Simulation summary

Task: estimate the PBEsol result for SnGeSe<sub>2</sub> (R-3m, rhombohedral) (remark: doubtful: it includes the strain energy of another functional's geometry).
Answer: ΔH<sub>f</sub> -0.36 eV/atom